{"compound": "(110)-oriented TiO₂/GeO₂ superlattice in the rutile structure", "system": "2 and 2 cation planes in turn, stress-free", "method": "DFT-PBEsol", "remark": "not checked against measurements", "energy with respect to 0.5 rutile TiO₂ + 0.5 rutile GeO₂ [meV per formula unit]": 21.9}